At the r2SCAN+rVV10 level, tetragonal LuVO4(100) grown on hexagonal MoTe2(0001) shows a work of separation of 0.380 J/m², a shortest distance across of 3.13 Å and an interface dipole of 0.220 eV. According to r2SCAN+rVV10, Pnma Mg2SiO4(100) on P63mc CdS(10-10) has a work of separation of 0.685 J/m², a shortest distance across of 2.21 Å and an interface dipole of -1.37 eV. At the r2SCAN+rVV10 level, monoclinic As2Te3(001) grown on cubic MgSe(100) shows a work of separation of 0.361 J/m², a shortest distance across of 2.87 Å and an interface dipole of -0.0253 eV. According to r2SCAN+rVV10, Pnma ThS2(100) on Fm-3m GeTe(100) has a work of separation of 0.411 J/m², a shortest distance across of 2.62 Å and an interface dipole of 0.933 eV.